DFT results

## Ag2ZrCl6 (R-3)
r2SCAN+rVV10 results
VB1–VB2 splitting: 0.00 eV

## Ag2Nb4O11 (R-3c)
r²SCAN results
VB1–VB2 splitting: 0.00 eV

## ScAsO4 (Cmcm)
r²SCAN results
VB1–VB2 splitting: 0.00 eV

## C2H6N4NaO4P (C2/c)
r2SCAN+rVV10 results
VB1–VB2 splitting: 0.11 eV

## C6H16N2O6 (P21)
r2SCAN+rVV10 results
VB1–VB2 splitting: 0.00 eV

## NaAgCeCl6 (P-31c)
r2SCAN+rVV10 results
VB1–VB2 splitting: 0.00 eV

## BaErAgTe3 (Cmcm)
r2SCAN+rVV10 results
VB1–VB2 splitting: 0.01 eV

## C20H24CdCl2N8 (P-1)
r2SCAN+rVV10 results
VB1–VB2 splitting: 0.04 eV

## Li2SbAsS4 (Imma)
r²SCAN results
VB1–VB2 splitting: 0.13 eV

## C9H16Cl2NO8Pr (P-1)
r2SCAN+rVV10 results
VB1–VB2 splitting: 0.03 eV

## AsTeBr (P3m1)
r2SCAN+rVV10 results
VB1–VB2 splitting: 1.00 eV

## Sr3BN3 (P4/mmm)
r²SCAN results
VB1–VB2 splitting: 0.00 eV